DFT results

HSE06 run on MoS2, free-standing 2D crystal finished: electron affinity = 3.96 eV
PW91 run on GeBi2Te4, free-standing 2D crystal (remark: doubtful) finished: electron affinity = 4.39 eV
PW91 run on ZnSnBr6, free-standing 2D crystal, +2% biaxial strain in its plane finished: electron affinity = 5.29 eV
HSE06 run on ScSbSe2Te, sheet (remark: doubtful) finished: electron affinity = 4.62 eV